Formula	System	Theory	Remark	Result
the reaction cyclo[C(CH2CH3)CH2CH2CHCH]* → EtCpH* + H* on Si-terminated CoSi2(111)	EtCpH: 1-ethylcyclopentadiene	rev-vdW-DF2	not checked against measurements	reaction energy at infinite separation of the adsorbed species 0.14 eV
the reaction Al(hfac)(CH3)* → Al(hfac)* + CH3* on Cu(111)	hfac: hexafluoroacetylacetonate	RPBE//rev-vdW-DF2	this method puts whole depositions too far uphill	reaction energy at infinite separation of the adsorbed species 0.43 eV
elementary step PF2* → PF* + F* on the Ni-terminated (100) surface of δ-Ni2Si (axes b < a < c)	-	rev-vdW-DF2	not checked against measurements	reaction energy at infinite separation of the adsorbed species -0.17 eV
amorphous SiBCN with 8 at.% H (Si28B24N54C8H10 model)	reaction Si-C + HF → Si-F + H-C of one molecule with one Si-C bond, 1.98 Å bond selected for a low-energy activated complex, first shell of 3 N and 1 C for the attacked Si, 1 B and 3 Si for the leaving C, Si–C–neighbor angles 97°, 102°, 136°	PBE0-D3(BJ) on r²SCAN+rVV10 geometries	the same calculation in r2SCAN+rVV10 missed its lab check on reaction energies; the glass is a bond-switching model; other bonds change too; this glass's gap and easiest reactions may be those of defects; the molecule splits at another bond first	reaction energy relative to the gas-phase molecule and the pristine glass (negative = exothermic) 1.20 eV
AlN (amorphous)	reaction Al-N + HCl → Al-Cl + H-N of one molecule with one Al-N bond, at one 1.86 Å bond picked for a low transition state and for a low product, with the attacked Al bonded to 4 N, and the leaving N to 4 Al at angles of 86°, 107° and 162° to the bond	r²SCAN+rVV10	this method missed its lab check on reaction energies; a learned potential made the glass; other bonds change too; the search is unsure in glasses with a metal; the molecule falls apart with no barrier; the attacked bond doesn't fully break	reaction energy relative to the gas-phase molecule and the pristine glass (negative = exothermic) -0.74 eV
elementary step cyclo[C(CH2)CCCCHCH]* → cyclo[C(CH)CCCCHCH]* + H* on the Ru(10-15) surface	-	r²SCAN+rVV10//rev-vdW-DF2	not checked against measurements	reaction energy at infinite separation of the adsorbed species 0.04 eV
reaction Ta(CH3NCH2)(N(CH3)2)* → Ta(N(CH3)2)* + CH3NCH2* on Si-terminated TaSi2(10-12)	-	r²SCAN+rVV10//rev-vdW-DF2	this method puts whole depositions too far uphill	reaction energy at infinite separation of the adsorbed species 0.06 eV
the reaction CHNH* → CH* + NH* on Ni/Si-terminated NiSi(111)	-	r²SCAN+rVV10//rev-vdW-DF2	not checked against measurements	reaction energy at infinite separation of the adsorbed species -0.51 eV
MoF2* → MoF* + F* on Mo(110) already carrying 6.2 × 10¹⁴ I adatoms/cm²	A = 1.12 nm²	optB88-vdW//rev-vdW-DF2	this method puts whole depositions too far uphill	reaction energy at infinite separation of the adsorbed species -0.17 eV
non-crystalline SiO2 with 4.1 surface OH groups per square nanometer	reaction C3H9OSi* + H* → C3H10OSi at a full inhibitor layer of (dimethylamino)trimethylsilane (bound by SiMe3(NMe2) + H* → SiC3H9* + C2H7N; 2.8 per nm²), supercell area of 1.45 nm²	HSE06-D3(BJ)//r²SCAN+rVV10	r2SCAN+rVV10 missed its lab check on layers' densities and losses; one patch of a glass that a learned potential made; the slab has a lower form	reaction energy to the adsorbed products 1.56 eV; energy of reaction to the separated products 2.31 eV; energy cost of desorbing the volatile by-product 0.74 eV
the reaction SiF* + H* → HF* + Si* on Si-terminated Mo5Si3(110)	-	r²SCAN+rVV10//rev-vdW-DF2	not checked against measurements	reaction energy at infinite separation of the adsorbed species 2.14 eV
phosphorus-doped oxide (PSG) with 1 P per 8 Si (Si32P4O74 cell)	reaction P-O + NH3 → P-NH2 + H-O of one molecule with one P-O bond, single reaction site picked for a low TS: breaking bond 1.58 Å, first shell of attacked P 4 O, first shell of leaving O 2 P, angle at leaving atom 132°	PBE0-D3(BJ) on r²SCAN+rVV10 geometries	the same calculation in r2SCAN+rVV10 missed its lab check on reaction energies; the glass is a bond-switching model	reaction energy relative to the gas-phase molecule and the pristine glass (negative = exothermic) -0.14 eV
elementary step TiBr4* + AlCl3* → AlBrCl3* + TiBr3* on the Al-terminated (110) surface of γ-TiAl	-	rev-vdW-DF2	this method puts whole depositions too far uphill	reaction energy at infinite separation of the adsorbed species 0.61 eV
MoNCl* decomposition to MoN* + Cl* over Mo/N-terminated β-Mo2N(001)	-	r²SCAN+rVV10//rev-vdW-DF2	this method puts whole depositions too far uphill	reaction energy at infinite separation of the adsorbed species 0.71 eV
amorphous HfO2 with 6.7 OH per nm²	reaction O-H* + HfCp2Me2 → O-Hf(C5H5)Me2* + CpH (HfCp2Me2 = bis(cyclopentadienyl)dimethylhafnium) at a full inhibitor layer of bis(dimethylamino)dimethylsilane (bound by SiMe2(NMe2)2 + H* → SiC4H12N* + C2H7N; 1.7 per nm²), less one molecule per cell,, 1.19 nm² cell	r²SCAN+rVV10	not checked against measurements; includes a rearrangement of the surface; one patch of a glass that a learned potential made	reaction energy before product desorption, relative to the separated reactants -0.83 eV
non-crystalline TiO2 with 4.1 surface OH groups per square nanometer	reaction MoCl5 → MoCl4* + Cl* at a full inhibitor layer of acetylacetone (enol) (bound by Hacac + OH* → C5H7O2* + H2O; 2.0 per nm²), less one molecule per cell,, supercell area of 1.46 nm²	r²SCAN+rVV10	not checked against measurements; one patch of a glass that a learned potential made	reaction energy before product desorption, relative to the separated reactants -1.36 eV